Computed values

rVV10 gives a freestanding sheet of Pt₃Hf₂S₇Se₃ in Cm, no. 8 (1L nanosheet) a formation energy per atom of -0.72 eV/atom. r²SCAN predicts that the (110) surface plane of Al₅Ni₄Ti in P4/mmm, no. 123 (6.0 Å thick) has an average nearest-neighbor distance ⟨dNN⟩ of 2.458 Å, a slab thickness between the outermost nuclei of 4.300 Å and a minimum atomic pair distance r_min of 2.362 Å. LAK gives In₃RhMg₃ in P6₃/mmc, no. 194 a density of states within about 0.4 eV of the Fermi energy of 0.346 states/eV per atom. HSE predicts that the point defect Ni_Rh (site 2 of 2) in RhNb in Pmma, no. 51 (1 in every 12 substituted) (remark: doubtful: it includes the strain energy of another functional's geometry) has a substitution energy of 0.96 eV. r²SCAN+D3(BJ)-ATM gives the point defect Ag_Se⁰ in Ag₂Ba₂SeTeF₂ in P4mm, no. 99 (calculated in a cell of 32 atoms) (remark: doubtful) a theoretical width of the largest electronic gap close to EF of 1.450 eV. rVV10 predicts that a sheet of Hf2V2S4TeSe3 has a density of states within about 0.4 eV of the Fermi energy of 0.530 states/eV per atom, a spin polarization near the Fermi level of 74.30 % and a highest spin magnetic moment among all atomic sites of 1.225 μ_B. HSE predicts that the (0001) surface plane of magnesium boron nitride (Mg₃BN₃) in P6₃/m, no. 176 (4.5 Å thick) has an ionization potential of 5.46 eV. rVV10 predicts that PtTeSe₄ in P-1, no. 2 has a density of states within about 0.4 eV of the Fermi energy of 0.405 states/eV per atom, a shear modulus (VRH average) of 15.89 GPa, a Young's modulus E in the Hill approximation of 42.11 GPa and a VRH Poisson's ratio of 0.326. r²SCAN+D3(BJ)-ATM predicts that Zr substituting for Ca in Ca2Al2O5 in Ima2 (1 in 8) has a theoretical width of the largest electronic gap close to EF of 2.959 eV and a theoretical energy of the lowest unoccupied state relative to the highest occupied state of 0.593 eV. GGA-PBEsol gives the (110) surface plane of VTiC in I-42d, no. 122 (9.7 Å thick) a γ_surf of 3.26 J m⁻². PBEsol+SOC gives Rh2CoSn in I4/mmm a density of states within about 0.2 eV of the Fermi energy of 1.026 states/eV per atom, a highest spin magnetic moment among all atomic sites of 1.700 μ_B and a largest absolute orbital contribution to an atom's magnetic moment of 0.121 μ_B. GGA-PBEsol predicts that the point defect Va_Ga⁰ (site 4 of 5) in AlGa₅In₂P₈ in P3m1, no. 156 (48-atom cell, chemical potentials of the pure elements) (remark: doubtful) has a formation energy E_f of 4.25 eV. r²SCAN gives the (100) surface plane of Ga₂Zn₄Y in Cmmm, no. 65 (10.1 Å thick) a theoretical band-gap energy of 0.00 eV. r²SCAN predicts that the (311) surface plane of CmO₂ in Fm-3m, no. 225 (9.7 Å thick) (remark: doubtful: it includes the strain energy of another functional's geometry) has a γ_surf of 1.57 J m⁻². r²SCAN gives Al₂Ba₃O₆ in I4/mmm, no. 139 an atomic volume of 14.8 A^3/atom. GGA-PBEsol gives the (110) surface plane of CuPd₂Hf in P4/mmm, no. 123 (4.7 Å thick) a γ_surf of 1.57 J m⁻². HSE predicts that the (110) surface plane of MnKRbF₆ in F-43m, no. 216 (11.8 Å thick) has a γ_surf of 0.15 J m⁻². WC gives RhNaS₂ in P-3m1, no. 164 (remark: doubtful: it includes the strain energy of another functional's geometry) a formation energy per atom of -0.82 eV/atom. r²SCAN predicts that Rh₆MnSiAs₃ in P-6m2, no. 187 has a lattice parameter along the a axis of 7.207 Å and a c lattice constant of 3.601 Å. PET-OMAD-S (machine-learned potential) predicts that Cu₄RhTa in F-43m, no. 216 has a shear modulus (VRH average) of 80.61 GPa, a Young's modulus E in the Hill approximation of 214.0 GPa, an elastic stiffness coefficient c11 of 325.9 GPa, an elastic stiffness coefficient c12 of 146.7 GPa, an elastic stiffness coefficient c44 of 75.11 GPa and a VRH Poisson's ratio of 0.327. HSE predicts that HgCdSe₂ in I-42d, no. 122 has a theoretical width of the largest electronic gap close to EF of 0.626 eV and a theoretical energy of the lowest unoccupied state relative to the highest occupied state of 0.626 eV. revTPSS predicts that S substituting for N in MgGeN2 in I-42d (1 in 20) (remark: doubtful: it includes the strain energy of another functional's geometry) has a substitution energy of 1.92 eV. BLYP+D3 predicts that the point defect Se_S (next to 1 Sb) in a sheet of SbS₂ (1 in every 20 substituted) (remark: doubtful: the cells may differ in a second way, such as a distortion that only some of them made, so their differences needn't come from the stated change) has an ionization potential of 4.50 eV. r²SCAN+D3(BJ)-ATM gives the point defect Va_Au⁰ (next to 2 Au and 6 Sn) in Sn₂CuAu in P-3m1, no. 164 (calculated in a cell of 36 atoms) a density of states within about 0.4 eV of the Fermi energy of 0.331 states/eV per atom. GGA-PBEsol gives the (10-10) surface plane of Mn₄TiZr in P-3m1, no. 164 (12.4 Å thick) a γ_surf of 2.79 J m⁻². optB88-vdW gives the point defect Ru_In in fluorite-type In₂Au (6.25% Ru substitution) a density of states within about 0.4 eV of the Fermi energy of 0.460 states/eV per atom. r²SCAN+D3(BJ) gives the point defect Va_Ta⁰ (site 3 of 4) in Nb₅Ta₈ in P-1, no. 2 (Ta-rich environment, 26 atoms per supercell) (remark: doubtful: it includes the strain energy of another functional's geometry) a formation energy E_f of 3.66 eV. r²SCAN+D3(BJ) predicts that TaMo₂VS₈ in Pmm2, no. 25 has a lattice parameter along the a axis of 3.213 Å, a cell parameter along the b axis of 12.11 Å and a c lattice constant of 5.577 Å. r²SCAN gives the point defect Va_Te⁰ (site 1 of 3) in In₈Te₃Se₂S₃ in Cm, no. 8 (48-atom cell, chemical potentials of the pure elements) a formation energy E_f of 0.51 eV. DFT-LDA predicts that Mg3CoF8 in C2/m has a highest spin magnetic moment among all atomic sites of 2.607 μ_B. r²SCAN gives the point defect As_Sb in Pt₉Y₂Sb in P4/mmm, no. 123 (1 in every 4 substituted) a lattice parameter along the a axis of 4.077 Å, a c lattice constant of 12.26 Å, an average nearest-neighbor distance at the 12-coordinate dopant site of 2.894 Å and a volume change per atom of 0.047 %. BLYP predicts that the (110) surface plane of GaIrGe₂ in Cmcm, no. 63 (3.6 Å thick) has a work function of 3.93 eV.